Computed values

| formula | space group | theory | formation energy [eV per atom] |
|---|---|---|---|
| Cs2KCrBrCl5 | I4mm | DFT-PBEsol | -1.69 |
| SrHg5P4 | P-3m1 | MACE-MPA-0 (machine-learned potential) | 0.00 |